DFT results

LiNi4Zn8 (space group I4/mmm) by r2SCAN, Reuss's bound at 300 K → Reuss bulk modulus at 300 K by r2SCAN 99.9 GPa
BaBi2Mg2 (space group P-3m1) by r2SCAN+rVV10, Reuss's bound at 300 K → Reuss bulk modulus at 300 K by r2SCAN 35.1 GPa
Sc8C2N3 (space group C2/m) by r2SCAN, Reuss's bound at 300 K → Reuss bulk modulus at 300 K by r2SCAN 118.6 GPa
Al4Fe3Mn2 (space group I4/mmm) by r2SCAN, Reuss's bound at 300 K → Reuss bulk modulus at 300 K by r2SCAN 113.2 GPa